Formula, Symmetry, System, Method, Calculated band gap [eV]
inverse Heusler CoFe2Si, F-43m, -, PBEsol+DMFT, 0.00
Zr2Pt2GaSb, I-42d, -, AM05, 1.07
NiBaO3, Pm-3m, -, hybrid DFT (HSE06), 0.00
SnAlAgS4, I-4, (001) in-plane biaxial strain of +0.8%, hybrid DFT (HSE06), 2.75
Te2SeSO8, Cm, "(010) in-plane biaxial strain of +3%, no out-of-plane cell relaxation", hybrid DFT (HSE06), 4.23
Al2TeSeAt2, P-1, -, r2SCAN+D3(BJ), 1.60
Rh7Ti, Fm-3m, -, optB86b-vdW, 0.00
KCa2InCl6, R3, -, DFT (LDA), 3.36
SrAgZnGa, R3m, on the lattice of SrPdZnGa, TM, 0.00
PdCs2H4, P42/mnm, uniaxial [001] strain of +1.2%, hybrid DFT (HSE06), 4.18
NbTaSi2C4, P3m1, (10-10) in-plane biaxial strain of -4.5%, HSE12s, 0.00
VHfGe, P4/nmm, -, MS2, 0.00